| formula | symmetry | case | theory | theoretical band gap [eV] |
|---|---|---|---|---|
| AuSi | Pnma, no. 62 | in the AuAl lattice | r²SCAN | 0.00 |
| InGaAl2N4 | C2/m | at 12 GPa | PBE0 | 4.59 |